Simulation summary

- SnMnS4 (#10), 2D slab, thickness of 2 layers: HSE06 hybrid DFT (remark: doubtful) computed Eg 0.8 eV
- Ba2RhH5 (I4mm): HSE06 hybrid DFT computed Eg 0.8 eV